| Compound | System | Method | Remark | ¹⁷O NMR quadrupolar coupling parameter C_Q [MHz] | Asymmetry parameter of the nuclear quadrupole interaction |
|---|---|---|---|---|---|
| reduced-density amorphous InGaZnO4 (ρ = 5.24 g cm⁻³) | O atom (bonded to 3 Ga; 3.22 Å from the defect) at interstitial H (charge -1; as a hydroxyl; nearest metals In at 2.6 Å, Zn at 2.6 Å, Ga at 3.0 Å, Ga at 3.0 Å and Ga at 3.1 Å) | r2SCAN | such values missed their lab check; a learned potential made the glass; metals trap two of the electrons, and in HSE06 such forms are almost never as stable as charge +1; the sign means little, as η is near 1 | 3.68 | 0.91 |